{"formula": "SiOCH, modeled as methylated amorphous SiO2 with 2.8 Si-CH3 and 1.4 OH per nm²", "case": "(2,4-dimethylpentadienyl)(ethylcyclopentadienyl)ruthenium adsorbed, lateral cell area: 1.45 nm²", "xc": "rev-vdW-DF2//r²SCAN+rVV10", "remark": "not checked against measurements; one patch of a glass that a learned potential made; the slab may have a lower form", "molecular adsorption energy (negative if bound) [eV]": -0.83}
{"formula": "amorphous Si3N4 with 4.3 NH2 and 4.3 NH per nm², carrying the product of RuO4 → RuO4* (with new covalent bonds)", "case": "H2 adsorbed, lateral cell area: 1.16 nm²", "xc": "rev-vdW-DF2//r²SCAN+rVV10", "remark": "not checked against measurements; one patch of a glass that a learned potential made; the precursor's own reaction is doubtful; the slab has a lower form", "molecular adsorption energy (negative if bound) [eV]": -0.08}